Simulation summary

[PBEsol ΔSCF on r²SCAN geometries] diamond cubic Si in Fd-3m, Sn on Si's site next to interstitial Li, charge +1, atom: Sn with 4 Si at 2.52 to 2.58 Å and 1 Li at 2.78 Å, part of the defect (remark: such values missed their lab check, which had only other elements; one k-point can split like atoms by about 0.3 eV): Sn 3d XPS chemical shift vs. Sn on the Si site (q = 0) = 0.39 eV
[PBE0-D3(BJ)//ωB97X-D3(BJ)] gas-phase abstraction TiCpCl3 + H → TiCpCl2 + HCl (remark: the same calculation in ωB97M-V missed its lab check on transition metals' reaction enthalpies): H(products) − H(reactants) at 298 K = -81.0 kJ/mol
[ωB97M-V//ωB97X-D3(BJ)] gas-phase unimolecular decomposition of the LaCl2(NCO) cation to LaCl(NCO) + Cl⁺ (remark: not checked against measurements): D(0 K) = 8.50 eV
[HSE06 ΔSCF] amorphous HfO2 on amorphous InGaZnO4, Hf atom (bonded to 7 O at 2.08 to 2.33 Å; 5.7 Å into the amorphous HfO2 from the interface) in a stack (remark: atoms' shifts narrowly missed their lab check; one small model of the interface; the frozen core made Hf's shifts 21% too large in test molecules): ΔEB(Hf 4f) referenced to the average line position inside the a-HfO2 layer = 0.18 eV
[B3LYP-D4/C-PCM] intermediate in the aqueous cleavage of the Si-O bond of Si(CH3)2-O in the ring Si(CH3)2O(SiH2O)2 (a cluster model of a low-k organosilicate) by OH⁻, 3 further explicit waters, etchant at 1 mol/L, associative path; at this point: adduct: internuclear distance of the scissile Si–O bond to the leaving group = 1.849 Å
[DFT (PBEsol)] isolated Cu adatom on Ru(0001) whose top layer contains Sn at a fraction of 1/4 (remark: not checked against measurements; the added element's arrangement is assumed): Ed (hopping, easiest direction) = 0.600 eV
[HSE06 on r²SCAN geometries] InGaZnO4 with an amorphous structure, O atom (of a hydroxyl; neighbours Ga at 1.96 Å (which has 4 O), Zn at 2.16 Å (4 O), Ga at 2.17 Å (5 O); H at 0.984 Å; 0.98 Å from the defect) at interstitial H (charge -1; as a hydroxyl; nearest metals Zn at 2.3 Å, Ga at 2.3 Å, Ga at 2.5 Å, Ga at 2.6 Å and Zn at 2.9 Å) (remark: such values missed their lab check; a learned potential made the glass; it may ionize in a larger cell; metals trap two of the electrons, and in HSE06 such forms are almost never as stable as charge +1; the sign means little, as η is near 1): ¹⁷O C_Q = -4.26 MHz, electric field gradient asymmetry parameter = 0.92
[CCSD(T)//ωB97X-D3(BJ)] the gas-phase ion-pair formation e⁻ + MeCp → C5H4⁻ (SMILES [C]1C=CC=C1) + CH3⁺ + e⁻, parent molecule: methylcyclopentadienyl radical (remark: not checked against measurements): thermodynamic energy threshold E_thr at 0 K = 12.53 eV
[optB88-vdW//rev-vdW-DF2] Ti(CH3CH(CH3)OH)(CH3CH(CH3)O)(NH) adsorbed on N/Ti-terminated TiN(100) (remark: the same calculation in rev-vdW-DF2 missed its lab check; some starts fell apart, so it may be short-lived): E_form (ref. Ti(s), CH4(g), H2O(g), NH3(g), H2(g)) = 0.54 eV
[PBEsol + Landauer transport] (22-41)[1-100] symmetrical tilt boundary in hexagonal close-packed hafnium (remark: the same calculation in r2SCAN missed its lab check; may depend on the cell's size): AR = 1.15 fΩ m², mean electron reflection probability = 37.8 %, G/A (Landauer) = 0.3288 ×10¹⁵ S/m²
[PBE0-D3(BJ)] gaseous Fe(nacnac)3, nacnac: N,N'-dimethyl-2,4-pentanediiminato (remark: a ground state's spin is unsure): molecular dipole moment = 0.46 D, ε_HOMO = -4.66 eV, theoretical ΔE_HOMO-LUMO = 3.75 eV, E_ZPE = 1544.6 kJ/mol, entropy at 298 K and standard pressure = 795 J/(mol K), harmonic wavenumber of the strongest infrared band = 1635 cm^-1
[detailed balance with unit sticking on rev-vdW-DF2] Ir(111) with adsorbed CH3CHO (remark: this method missed its lab check on binding energies): base-10 logarithm of the desorption rate constant in s⁻¹ at 200 °C = 9.1, base-10 logarithm of the desorption rate constant in s⁻¹ at 300 °C = 10.6, base-10 logarithm of the desorption rate constant in s⁻¹ at 400 °C = 11.7
[r2SCAN meta-GGA] amorphous In-Ga-Zn oxide (In:Ga:Zn = 1:1:4), O atom (bonded to 3 Zn at 1.87 to 1.94 Å), defect-free, quenched sample 2 (remark: such values missed their lab check; a learned potential made the glass): ¹⁷O C_Q = 4.28 MHz, electric field gradient asymmetry parameter = 0.16
[r²SCAN on r²SCAN+rVV10 geometries] (101) face of alpha-cristobalite SiO2 carrying 4.9 hydroxyls per square nanometre as single silanols, B atom (in BCl3HHfO2; bonded to 2 O, and to O of the surface) of the adsorbed product of the step B-O-H* + HfCl4 → B-O-HfCl3* + HCl (earlier: BCl3 binds at O-H and loses Cl as HCl, then H2O replaces the grafted group's Cl with OH, releasing HCl (twice)), coverage 0.61 per nm² (remark: the product may have lower forms): ground-state Bader charge of B = 2.37 e, net Bader charge of the core-ionized boron atom, core-hole charge included = 2.13 e, adsorbate Bader electron gain in the core-hole state (overstates charge transfer) = 0.43
[r²SCAN+rVV10] hydroxylated anatase TiO2(001) (4.7 nm⁻² terminal OH) with 3.1 nm⁻² adsorbed HF, 1.28 nm² cell: mean net atomic charge (Bader) of added H with 1 O neighbors = 0.62 e, average H-O distance for added H with 1 bonded O neighbors = 0.971 Å
[RPBE] GaN (gallium nitride) in P6_3mc, hexagonal, wurtzite structure, in tension along [0001], other stresses relaxed (remark: not checked against measurements): ε_eng at peak tensile stress = 12.5 %
[DFT (PBEsol)] otherwise clean Ge(001)-2×1, band of the Ge-H stretch of GeH bonded to three Ge (one mode per cell) at the reacting site before the step I* + H* → HI(g) (at facing atoms of two dimer rows (Ge-I and Ge-H)), 2.6 nm² cell (remark: not checked against measurements): IR band intensity per simulation cell (electric field along the surface normal) = 12 km/mol
[PBE0-D4//rev-vdW-DF2] solid Pd(C8H5F3NO)2 (C8H5F3NO has SMILES [O-]C(=Cc1ccccn1)C(F)(F)F), molecular crystal, space group P-1, 2 formula units per primitive cell (remark: the same calculation in rev-vdW-DF2 missed its lab check on differences between like compounds): electronic sublimation energy (no vibrational corrections) = 142.7 kJ/mol, ΔH_sub(298 K) estimated as ΔE_static − 2RT = 137.7 kJ/mol, D4 term of the sublimation energy excluding zero-point and thermal effects = 157.6 kJ/mol
[optB88-vdW//rev-vdW-DF2] reaction Co(CH3CH(CH2)CH3)(tmeda)Cl* → Co(tmeda)Cl* + CH3CH(CH2)CH3* on Al/Co-terminated CoAl(110), tmeda: tetramethylethylenediamine (remark: this method puts whole depositions too far uphill; a bond is so stretched that an adsorbate may be little more than its pieces): reaction energy at infinite separation of the adsorbed species = -0.60 eV
[a collision-limit estimate on ωB97M-V//PBE0-D3(BJ)] gas-phase reaction SI → S + I (remark: not checked against measurements; spin-orbit coupling is treated only roughly): upper-bound log10 k(p→∞) at 200 °C, with k in s⁻¹ = -8.3, upper-bound log10 k(p→∞) at 300 °C, with k in s⁻¹ = -4.2, upper-bound log10 k(p→∞) at 400 °C, with k in s⁻¹ = -1.4
[RPBE] Σ7 (321)[-111] symmetric tilt grain boundary in bcc W (remark: not checked against measurements): ideal work of separation = 4.42 J/m^2
[HSE06 on r²SCAN geometries] a-GaZnO (Ga:Zn = 2:1), O atom (bonded to 2 Ga and 1 Zn; 3.60 Å from the defect) at interstitial H (charge +1; as a hydroxyl; nearest metals Ga at 2.4 Å, Ga at 2.5 Å, Zn at 2.8 Å, Zn at 2.9 Å and Zn at 3.3 Å) (remark: such values missed their lab check; a learned potential made the glass; includes a lasting rearrangement of the glass): ¹⁷O C_Q = 4.17 MHz
[r²SCAN-D4/SMD//B3LYP-D4] Si–N bond cleavage in the silicon nitride cluster model Si(NH2)3-NH2 by HF with H3PO4 in aqueous solution, 3 further explicit waters, etchant at 1 mol/L, its parts already together, an alternative to the lowest path found, associative path (remark: this method missed its lab check; ωB97M-V's Si-N barriers are far below those from measured etch rates): effective activation Gibbs energy at 25 °C (maximum rise above the lowest preceding minimum, reactants included) = 109.3 kJ/mol
[LAK on r²SCAN geometries] amorphous 3:2:1 indium-gallium-zinc oxide, In atom (bonded to 6 O at 2.05 to 2.39 Å), defect-free, quenched sample 1 (remark: such values missed their lab check, which had only other elements; a learned potential made the glass): ¹¹⁵In NQCC (C_Q) = -220 MHz